the reaction Sc(MeCp)3* → Sc(cyclo[C(CH2)CHCHCHCH])(MeCp)2* + H* on Sc/Si-terminated ScSi(010) (axes c < a < b) was studied in rev-vdW-DF2 (remark: this method puts whole depositions too far uphill; an adsorbed state has a lower form, perhaps behind a barrier; an adsorbate's ring lies on the surface, and has nearly left its metal), where its energy of reaction with all species adsorbed separately equals -1.11 eV.
NO* + * → N* + O* on Al-terminated Ni2Al3(10-11), with * a surface site was studied in optB88-vdW//rev-vdW-DF2 (remark: not checked against measurements), where its energy of reaction with all species adsorbed separately equals -3.54 eV.
The etch step (*Ge)2(*SiCl)GeCl → the surface without it + GeCl2(g) (GeCl2 leaving, with its neighbour's Cl; once the site has reacted with 1 Cl2) on clean Si0.5Ge0.5(100) p(2×2) with asymmetric dimers (supercell cross-section 1.22 nm²) was studied in rev-vdW-DF2//r²SCAN+rVV10 (remark: not checked against measurements; one random arrangement of the alloy; other bonds change too), where its reaction energy (to the separated products, at the best site found) equals 3.83 eV.
the reaction TaCp(CO)4* → Ta(cyclo[CCHCHCHCH])(CO)4* + H* on N-terminated ε-TaN(10-11) was studied in optB88-vdW//rev-vdW-DF2 (remark: this method puts whole depositions too far uphill; an adsorbate's ring lies on the surface, and has nearly left its metal), where its energy of reaction with all species adsorbed separately equals -1.33 eV.